1. amorphous germanium-antimony-sulfur (5 at.% Ge, 58 at.% Sb and 37 at.% S): r2SCAN with HSE06's shift (remark: a learned potential made the glass; this method failed a lab check: Tauc gap, between like materials) calculated Tauc gap 0.439 eV